First-principles data

We ran GGA-PBEsol on a neutral missing As atom in B3 AlAs (54-atom cell, As-rich) (remark: doubtful: it includes the strain energy of another functional's geometry) and found that its formation energy is 3.93 eV.
We ran rSCAN on a neutral missing Mg atom (site 2 of 3) in magnesium zinc oxide (Mg5ZnO6) (No. 10) (24-atom cell, from the pure elements) (remark: doubtful: it includes the strain energy of another functional's geometry) and found that its formation energy is 9.09 eV.
When a neutral missing S atom (site 2 of 8) in hafnium tin sulfide (HfSn3S8) (No. 1) (24-atom cell, from the pure elements) is calculated with PET-OMat-S+D3(BJ) (machine-learned potential), the formation energy is 1.84 eV.
When a neutral Se interstitial in sodium copper selenide (NaCuSe) (No. 67) (under +0.8% of biaxial strain in the (110) plane, 24-atom cell, from the pure elements) is calculated with GGA-PBE, the formation energy is 1.32 eV.
We ran PET-OMat-S+D3(BJ) (machine-learned potential) on a neutral missing C atom (site 6 of 8) in ordered Sn0.125Si0.875C (No. 6) (32-atom cell, from the pure elements) and found that its formation energy is 3.65 eV.
We ran MACE-MPA-0 (machine-learned potential) on a neutral N vacancy (site 2 of 2) in δ-MoN (P63mc) (32-atom cell, Mo-rich) and found that its formation energy is 0.54 eV.
When a neutral missing Co atom in intermetallic Fe3Co2Ni (No. 123) (24-atom cell, from the pure elements) is calculated with MACE-MPA-0 (machine-learned potential), the formation energy is 1.76 eV.
We ran PET-OMAD-S (machine-learned potential) on a neutral In-on-Sb antisite defect in AlInNSb (No. 156) (36-atom cell, from the pure elements) and found that its formation energy is 0.78 eV.
When a neutral Ir-on-Si antisite defect (5-fold site) in lanthanum iridium silicide (LaIrSi3) (No. 107) (25-atom cell, from the pure elements) is calculated with rSCAN (remark: doubtful: it includes the strain energy of another functional's geometry), the formation energy is -0.37 eV.
We ran PET-OMat-S (machine-learned potential) on a neutral W-on-Nb antisite in NbWS4 (P-6m2) (24-atom cell, from the pure elements) (remark: doubtful: it includes the strain energy of another functional's geometry) and found that its formation energy is 0.32 eV.
When a neutral missing S atom (next to 1 Sn and 2 Zr) in Sn3ZrS3Se5 (No. 6) (24-atom cell, from the pure elements) is calculated with MACE-MPA-0+D3(BJ) (machine-learned potential), the formation energy is 2.36 eV.
When a neutral missing Sn atom (next to 2 Ge, 1 Si and 1 Sn) in SnGeSi (No. 6) (24-atom cell, from the pure elements) is calculated with GGA-PBE (remark: doubtful), the formation energy is 2.18 eV.